molybdenum sesquioxide (10-11) surface (R-3c, rhombohedral), 9.7 Å film
functional: HSE
WF: 3.90 eV